Simulation summary

transfer of 2 BiBr3 units from the solid to the gas phase as Bi2Br6, layered form in space group C2/m, primitive cell containing 2 formula units / rev-vdW-DF2 (remark: this method missed its lab check on differences between like compounds) / change in zero-point energy on sublimation: -1.6 kJ/mol
solid Tl(C12H28NP2S2) (C12H28NP2S2 has SMILES CC(C)P(=S)(N=P([S-])(C(C)C)C(C)C)C(C)C), 2 formula units per primitive cell of the P-1 molecular crystal / rev-vdW-DF2 (remark: this method missed its lab check on differences between like compounds) / change in zero-point energy on sublimation: -2.3 kJ/mol